{"compound": "TaMnPd14", "space_group": "P4/mmm, tetragonal", "method": "r2SCAN meta-GGA", "principal EFG component V_zz at the Ta site [×10²¹ V/m²]": -5.77, "Ta-site field-gradient asymmetry parameter": 0.00, "magnitude of the Ta quadrupole coupling constant [MHz]": 442, "highest pure quadrupole resonance frequency of tantalum [MHz]": 94.7, "principal EFG component V_zz at the Mn site [×10²¹ V/m²]": -0.16, "Mn-site field-gradient asymmetry parameter": 0.00}